Calculated properties

Crystal, Space group, Case, Functional, Spacing of the W-W neighbours stretched most by the load at 15% strain in tension [Å], Spacing of the W-W neighbours stretched most by the load at 18% strain in tension [Å], Spacing of the W-W neighbours stretched most by the load at 21% strain in tension [Å], Spacing of the W-W neighbours stretched most by the load at 24% strain in tension [Å], Spacing of the W-W neighbours stretched most by the load at 27% strain in tension [Å], Spacing of the W-W neighbours stretched most by the load at 30% strain in tension [Å]
W, "Im-3m, No. 229", "uniaxial deformation normal to the (111) planes, Poisson effect suppressed", r2SCAN meta-GGA, 3.154, 3.236, 3.319, 3.401, 3.483, 3.565